Computed values

rVV10 gives a Cl dopant on a Te site in ordered WSe1.5Te0.5 (Pmm2) (1 out of 4) a substitutional energy of -0.1 eV.
DFT (LDA) predicts that a Pb dopant on a Ge site (site 3 of 3) in ordered Ge0.75Si0.25 (Pmma) (1 out of 24) (remark: doubtful: it includes the strain energy of another functional's geometry) has a substitutional energy of 1.1 eV.
DFT-HSE06 predicts that a neutral S-on-Se antisite (site 3 of 3) in Zn5CdS3Se3 (Cm) (supercell size: 36 atoms) has a mean radial shift ⟨Δr⟩ of the defect's first neighbours (negative if inward) of -0.085 Å and a maximum atomic displacement in the host lattice of 0.087 Å.
DFT-r2SCAN gives the FeY2C2(010) surface (C2/m) (film 10.0 angstroms in thickness) a mean nearest-neighbour (NN) spacing of 2.093 Å, a film thickness t from the outermost nuclear positions of 7.540 Å and a minimum nearest-neighbour distance of 1.877 Å.